First-principles data

Measurements on TiO2 (rutile, P42/mnm) find a mean surface energy of 2.2 J/m² (anhydrous surface). Within MACE-MPA-0 (machine-learned potential), the (001) surface plane of titanium dioxide (TiO2) (Pnma, orthorhombic) (4.5 Å film) is found to have a surface energy of 0.9 J/m^2.

Cu substituting for Ni in Li4NiHg2Sn (R3m) (1 in 4) was studied in PET-OMat-S (machine-learned potential), where its substitution energy E_sub equals -0.1 eV.

Within PBEsol, boron replacing carbon in Ti2CSn MAX phase (under +1.6% of biaxial strain in the (0001) plane (on the ordered crystal's own axes), 12.5% B) is found to have a DOS within ~0.4 eV of E_F of 0.465 states/eV per atom.

Within SCAN, the (0001) surface plane of tellurium (Te) (P3_121, trigonal) (10.0 Å film) is found to have a surface energy of 0.4 J/m^2.